Compound & Case & Theory & Remark & Reaction energy from the separated reactants to the separated products [eV] \\
\hline
NH$_{2}$/NH-terminated amorphous Si$_{3}$N$_{4}$ (4.3 NH$_{2}$/nm², 4.3 NH/nm²) & reaction Ru(PhEt)(Et-chd) → Ru(PhEt)* + Et-chd (Ru(PhEt)(Et-chd) = (1-ethyl-1,4-cyclohexadiene)(ethylbenzene)ruthenium) at a full inhibitor layer of acetic acid (bound by AcOH + NH2* → C2H3O2* + NH3; 4.3 per nm²), less one molecule per cell,, 1.16 nm² supercell & r2SCAN+rVV10 & not checked against measurements; its edge-sharing tetrahedra may be unusually reactive; one patch of a glass that a learned potential made; the separated products may be too high; the slab has a lower form & 1.98 \\